Computed values

formula & space group & system & theory & isomer shift against a source of ¹⁸⁹Ir (Os) [mm/s] \\
\hline
C$_3$H$_8$Cl$_5$N$_2$NaO$_2$Os & P$\bar{1}$, No. 2 & Mössbauer signal from 189Os nuclei & r2SCAN+rVV10 & 0.81 \\